First-principles data

According to r2SCAN+D3(BJ), WMoS3Te (P3m1) has an E_f of -0.7 eV atom⁻¹. At the r2SCAN+rVV10 level, intermetallic MgPd3Ni2 (P-3m1) shows an E_f of -0.2 eV atom⁻¹. At the r2SCAN+D3(BJ) level, BaSbAs (P3m1) shows an E_f of -0.9 eV atom⁻¹. According to PBEsol, tantalum tungsten nitride (TaW2N3) (P4/mmm) has an E_f of -0.7 eV atom⁻¹. At the MACE-MPA-0 (machine-learned potential) level, lithium zinc scandium oxide (LiZn2ScO4) (I-42m) shows an E_f of -2.3 eV atom⁻¹. At the HSE06 level, YTlSSe (P-6m2) shows an E_f of -1.6 eV atom⁻¹. At the r2SCAN+SOC level, ZrPdCu (I4mm) shows an E_f of -0.5 eV atom⁻¹. At the MACE-MPA-0 (machine-learned potential) level, intermetallic BaLa2Fe (R3m) shows an E_f of 0.1 eV atom⁻¹. According to r2SCAN+rVV10, copper chromium diselenide (R3m) has an E_f of -0.6 eV atom⁻¹. According to PET-OMat-S (machine-learned potential), intermetallic LaZn3Ga (I4mm) has an E_f of -0.4 eV atom⁻¹. According to SG4, In4PAsBi2 (P-42m) has an E_f of 0.0 eV atom⁻¹. According to r2SCAN, Sn3Ge3S2Te4 (Cm) has an E_f of -0.2 eV atom⁻¹.